First-principles data

We ran MACE-MPA-0 (machine-learned potential) on ordered Sn0.2Si0.8C (Imm2, orthorhombic) (under biaxial strain of -1% in the (001) plane) and found that its volume is 11 Å³/atom. We ran EAM (force field) on CoNiPt2 (Cmmm, orthorhombic) (under biaxial strain of +1% in the (010) plane) and found that its volume is 13 Å³/atom.